DFT results

Q: What does r2SCAN+rVV10 give for monoclinic Nb6C5(110) covered by hexagonal AuSn(10-11)?
A: The work of separation is 2.50 J/m², the minimum distance across the interface d_min is 2.31 angstrom and the ΔΦ (film relative to the substrate) is 1.23 eV.

Task: estimate the r2SCAN+rVV10 result for R-3m TlSbTe2(0001) on P63/mmc MoSe2(0001).
Answer: work of separation 0.259 J/m², minimum distance across the interface d_min 3.30 angstrom and interface dipole potential -0.447 eV

Task: estimate the r2SCAN+rVV10 result for tetragonal BaTe2(100) covered by rhombohedral Bi2Te2S(0001).
Answer: work of separation 0.375 J/m², minimum distance across the interface d_min 3.57 angstrom and interface dipole potential 0.168 eV

Task: estimate the r2SCAN+rVV10 result for tetragonal ZnP2(001) covered by monoclinic Lu2WO6(101).
Answer: work of separation 0.833 J/m², minimum distance across the interface d_min 1.98 angstrom and interface dipole potential -0.170 eV

Q: What does r2SCAN+rVV10 give for P-3m1 CaZn2As2(0001) on Fd-3m Ge(111)?
A: The work of separation is 1.49 J/m², the minimum distance across the interface d_min is 2.46 angstrom and the interface dipole potential is -0.666 eV.

Q: What does r2SCAN+rVV10 give for hexagonal WSe2(0001) covered by rhombohedral CuAlO2(01-12)?
A: The work of separation is 0.453 J/m², the minimum distance across the interface d_min is 3.04 angstrom and the interface dipole potential is 0.0866 eV.

Q: What does r2SCAN+rVV10 give for Fm-3m Al(100) on P4/mmm SrNb4O6(001)?
A: The work of separation is 1.11 J/m², the minimum distance across the interface d_min is 1.96 angstrom and the ΔΦ (film relative to the substrate) is 1.31 eV.

Q: What does r2SCAN+rVV10 give for P2/c InTaO4(010) on P21/c TaON(100)?
A: The work of separation is 1.86 J/m², the minimum distance across the interface d_min is 2.09 angstrom and the interface dipole potential is -1.46 eV.

Q: What does r2SCAN+rVV10 give for orthorhombic Sr2PdO3(001) covered by orthorhombic BaTiO3(010)?
A: The work of separation is 0.726 J/m², the minimum distance across the interface d_min is 2.40 angstrom and the interface dipole potential is 0.918 eV.

Task: estimate the r2SCAN+rVV10 result for P63/mmc MoSe2(0001) on P42/mnm TiO2(110).
Answer: work of separation 0.314 J/m², minimum distance across the interface d_min 3.13 angstrom and interface dipole potential -0.140 eV

Q: What does r2SCAN+rVV10 give for orthorhombic Te2SO7(010) covered by cubic TiC(100) (remark: this method failed a lab check: work of separation)?
A: The work of separation is 0.208 J/m².

Task: estimate the r2SCAN+rVV10 result for pyrite-type RuTe2(100) covered by fcc Au(100) (remark: this method failed a lab check: work of separation).
Answer: work of separation 1.36 J/m²